| Formula | Space group | System | Theory | Remark | Result |
|---|---|---|---|---|---|
| InGaZnO4 (amorphous, initially bare) after 2-for-1 substitution of Br for O at 3.4 O sites per square nanometer | - | 1.16 nm² cell | r2SCAN+rVV10 | a rebuilt layer, which a real surface needn't reach; one patch of a glass that a learned potential made | ΔE_vac vs. the unmodified surface (referenced to the potential deep in the slab) 0.20 eV |
| Cu monomer on a monolayer of Ru strained pseudomorphically to Ta(110) | - | - | DFT (PBEsol) | not checked against measurements; the clean slab's structure differs between functionals; the added element's arrangement is assumed | adatom migration barrier for hopping in the most favorable direction 0.633 eV |
| interstitial C at the Σ9 symmetric tilt grain boundary (221)[1-10] in RuAl (CsCl prototype) | - | one solute atom per 0.80 nm² | DFT (PBEsol) | not checked against measurements | ΔW_sep per solute atom (Rice-Wang), solute at the most stable site of either fracture surface, negative for embrittlement -0.86 eV |
| isolated neutral Mg–Cr diatomic system | - | lowest electronic state found, spin-unrestricted | scalar-relativistic r2SCAN | - | net number of unpaired electrons at 1 Å 4; net number of unpaired electrons at 1.1 Å 4; net number of unpaired electrons at 1.6 Å 6; net number of unpaired electrons at 1.8 Å 6; net number of unpaired electrons at 2 Å 6; net number of unpaired electrons at 2.2 Å 6 |
| Co_ad on free-standing ML h-BN | - | - | r2SCAN+rVV10 | such values missed their lab check | E(1+/0) - E_VBM 1.15 eV; position of the +1/0 defect transition level relative to E_vac -4.89 eV; E(0/1-) - E_VBM 4.43 eV; position of the 0/-1 defect transition level relative to E_vac -1.61 eV |
| surface decomposition of CH3C* to CH2C* + H* on the Si termination of CoSi2(111) | - | - | rev-vdW-DF2 | this method missed its lab check | forward barrier Ea,fwd, referenced to the adsorbed reactant 0.91 eV |
| amorphous mixed oxide of indium, gallium and zinc in the atomic proportions 3:1:1 | - | O atom (neighbours Ga at 1.86 Å (which has 4 O), In at 2.12 Å (5 O), In at 2.37 Å (6 O); 2.2 Å from the defect) at an O vacancy (charge +2; the missing O was bonded to 2 In and 1 Ga; nearest metals Ga at 1.9 Å, In at 2.2 Å, In at 2.2 Å, In at 3.4 Å and In at 3.8 Å), 1 eV broadening, energy scale calibrated to ZnO's measured peak | r2SCAN with half a core hole | such values missed their lab check; a learned potential made the glass; includes a lasting rearrangement of the glass | O K-edge absorption threshold (taken at a cross-section of 0.25 Mb) 531.16 eV; centre of gravity of the oxygen K-edge X-ray absorption spectrum over 528–548 eV 538.38 eV; photon energy of the 1st of 4 absorption maxima at the oxygen K edge 533.8 eV; O K-edge NEXAFS peak energy (2nd peak out of 4) 536.3 eV; hν at O K-edge XAS peak 3 of 4 543.5 eV; energy position of peak 4 of 4 in the O K-edge X-ray absorption near-edge structure 546.0 eV |
| amorphous HfO2 with 6.7 OH per nm² | - | reaction O-[C6H11]* + HfCl4 → O-HfCl3* + [C6H11]Cl at a full inhibitor layer of 3-hexyne (bound by hexyne + H* → C6H11*; 2.5 per nm²), 1.19 nm² cell, gas at 10 Pa | transition-state theory on rev-vdW-DF2//r2SCAN+rVV10 | not checked against measurements; from a constrained structure, not a true saddle; one patch of a glass that a learned potential made; the separated products may be too high; with estimated vibrations | log10 of the site-normalized net reaction rate in s⁻¹ at 150 °C, with competing channels neglected -11.0; log10 of the site-normalized net reaction rate in s⁻¹ at 250 °C, with competing channels neglected -8.9; log10 of the site-normalized net reaction rate in s⁻¹ at 350 °C, with competing channels neglected -7.5 |
| I transfer from adsorbed Al(N(CH3)2)3I to the Al-terminated θ-CuAl2(001) surface (leaving adsorbed Al(N(CH3)2)3) | - | - | r2SCAN+rVV10//rev-vdW-DF2 | this method puts whole depositions too far uphill | energy of reaction with all species adsorbed separately 0.03 eV |
| Ru(0001)-(2×2) with 0.25 ML of O in hcp sites | - | surface Ru atom (bonded to 9 Ru, and to C and Al of the adsorbate; 1.1 Å below the adsorbate-free surface's top heavy atom) beside intact adsorbed AlMe3, coverage 0.99 per nm² | r2SCAN on r2SCAN+rVV10 geometries | partly dissociated, with a bond stretched by over 18%; at best metastable, as a reacted form is lower | ground-state Bader charge of Ru -0.12 e; Bader charge of Ru with the core hole (hole charge included) -0.38 e |
| Ti_Mo–V_Te complex in free-standing monolayer 2H-MoTe2 | - | - | rev-vdW-DF2 | such values missed their lab check | E(1-/2-) - E_VBM 1.08 eV; E_CBM - E(1-/2-) 0.02 eV; position of the -1/-2 defect transition level relative to E_vac -4.00 eV |
| gaseous RuH2(CO)⁺ | - | doublet, rearranged, cation of: carbonyldihydridoruthenium | ωB97M-V//ωB97X-D3(BJ) | a ground state's spin is unsure | electronic energy of the quartet relative to the doublet 0.07 eV |
| hexagonal lanthanum hafnium antimonide La3HfSb5 | P63/mcm | r2SCAN structure | DFT (PBEsol) | without dispersion, so weakly bound layers or chains may lie too far apart | areal ballistic conductance for transport normal to the (0001) plane 0.281 ×10¹⁵ S/m²; areal ballistic conductance for transport normal to the (10-10) plane 0.113 ×10¹⁵ S/m²; areal ballistic conductance for transport normal to the (11-20) plane 0.115 ×10¹⁵ S/m²; areal ballistic conductance for transport normal to the (10-11) plane 0.248 ×10¹⁵ S/m² |
| fluorinated α-Al2O3(0001) with 15.3 F/nm² | - | ligand transfer F* + Si(CH3)3(NMe2) → NMe2* + SiF(CH3)3, which hands NMe2 to a top Al atom (originally bonded to 3 O and 3 F), 1.37 nm² cell | ωB97M-V//r2SCAN+rVV10 | not checked against measurements; a surface atom is also pulled from its site; the product has a lower form | reaction energy from the separated reactants to the separated products 2.33 eV; desorption energy of the volatile product 0.92 eV |
| Ti(C2H4)Br3* dissociation to TiBr3* + C2H4* on Al3Ti(110)-Al | - | - | harmonic transition-state theory on r2SCAN+rVV10//rev-vdW-DF2 | the same calculation in rev-vdW-DF2 missed its lab check on barriers; may include the slab's own magnetism | base-10 logarithm of the forward reaction rate constant in s⁻¹ at 200 °C 7.7; base-10 logarithm of the forward reaction rate constant in s⁻¹ at 300 °C 8.7; base-10 logarithm of the forward reaction rate constant in s⁻¹ at 400 °C 9.4 |
| a-SiO2 (4.1 OH/nm²) | - | dicobalt hexacarbonyl tert-butylacetylene adsorbed, 1.45 nm² cell, gas at 10 Pa | transition-state theory on r2SCAN+rVV10 | not checked against measurements; one patch of a glass that a learned potential made; the slab has a lower form | lg θeq for molecular adsorption at 250 °C, with no reactions considered -5.9 |